* palladium (space group Fm-3m), O_i center, energetically favored site, oxygen surrounded by 4 Pd, supplied by H2O decomposition giving off H2: RPBE on rescaled r2SCAN geometries (remark: the same calculation in r2SCAN missed its lab check on heats of solution; run without spin, though r2SCAN would give the crystal moments) E_sol (no ZPE) 3.31 eV, heat of solution with the ZPE correction calculated in r2SCAN 3.11 eV
* the gas-phase oxidative addition Co(CO)2(NO) + CH3OH → CoH(CH3O)(CO)2(NO): PW6B95-D3(BJ)//ωB97X-D3(BJ) (remark: the same calculation in ωB97M-V missed its lab check on transition metals' reaction enthalpies; spin-contaminated; a species has a lower, rearranged form; the path may end in a higher isomer of the product) molar reaction enthalpy ΔrH at T = 298 K 89.0 kJ/mol